Within HSE06, as a correction to r2SCAN+rVV10, the (110) surface of MgCdZn2S4 (I-42m) (remark: from the mean of two faces 0.5 eV apart) is found to have an ionization energy (HSE06) of 6.86 eV and a HSE06 electron affinity of 3.60 eV.
Within HISS, beta-NaGaO2 is found to have a HISS-predicted energy gap of 5.60 eV and a calculated HISS minimum direct gap minus fundamental gap of 0.00 eV.
Measurements on MgS (Fm-3m) find a bulk modulus of 78.9 GPa. niningerite (MgS) was studied in r2SCAN+rVV10, where its compression modulus equals 82 GPa.
The (110) surface of MgCd3Se4 (Pmn21) was studied in r2SCAN+rVV10, where its E_surf equals 0.46 J/m2.